First-principles data

the gas-phase protolysis SiF4 + PH3 → PH2SiF3 + HF by ωB97M-V//ωB97X-D3(BJ) (remark: this method missed its lab check on activation energies) => ΔH‡(298 K) relative to separated reactants on the singlet surface 236.0 kJ/mol